Simulation summary

Pm-3m PrB6(111) on P3121 GaPO4(0001) by r²SCAN+rVV10 -> minimum distance across the interface d_min 1.56 Å, interface dipole barrier -0.928 eV